Calculated properties

compound; system; theory; remark; result
CdTe (F-43m) with Br on 3.12% of the Te sites (4.5×10²⁰ cm⁻³); periodic array of neutral dopants, at the undoped r2SCAN+rVV10 lattice, no spin-orbit coupling; TASK on r2SCAN geometries; the same calculation in HSE06 missed its lab check; calculated doping-induced band gap change between the host-like band edges -0.061 eV
Ge-doped InAlP2 (P-4m2, 1.4×10²¹ cm⁻³, 12.5% of Al sites substituted); ordered-alloy model without spin-orbit coupling, periodic arrangement of neutral dopant atoms, undoped bulk r2SCAN cell dimensions; HSE06 on r2SCAN geometries; "not checked against measurements; other states lie between the host-like edges"; "calculated doping-induced band gap change between the host-like band edges -0.009 eV; calculated E_LUMO − E_HOMO of the doped cell over the sampled k-points 0.132 eV"
InGaZnO4 (R3m) with Sn on 4% of the Zn sites (4.9×10²⁰ cm⁻³); crystal with Ga and Zn in separate layers, periodic array of neutral dopants, at the undoped r2SCAN lattice, no spin-orbit coupling; r2SCAN; the same calculation in HSE06 missed its lab check; calculated doping-induced band gap change between the host-like band edges -0.088 eV
Ge-substituted GaP (F-43m, 3.12% Ge occupancy on the P site, 7.7×10²⁰ cm⁻³); periodically doped with neutral impurities, r2SCAN cell parameters from before doping, excluding SOC; TASK on r2SCAN geometries; the same calculation in HSE06 missed its lab check; calculated doping-induced band gap change between the host-like band edges -0.167 eV
AlP (F-43m) with O on 3.12% of the P sites (7.6×10²⁰ cm⁻³); periodic array of neutral dopants, at the undoped r2SCAN lattice, site symmetry 3m, no spin-orbit coupling; HSE06 on r2SCAN geometries; "not checked against measurements; other states lie between the host-like edges"; "calculated doping-induced band gap change between the host-like band edges 0.057 eV; calculated E_LUMO − E_HOMO of the doped cell over the sampled k-points 0.562 eV"
MgZnO2 (Pmc2₁) containing 6.6×10²⁰ cm⁻³ Si dopants on Zn sites (Si occupancy of 3.12% of the Zn sites); ordered-alloy model without spin-orbit coupling, periodic arrangement of neutral dopant atoms, undoped bulk r2SCAN cell dimensions; r2SCAN; the same calculation in HSE06 missed its lab check; calculated doping-induced band gap change between the host-like band edges -0.101 eV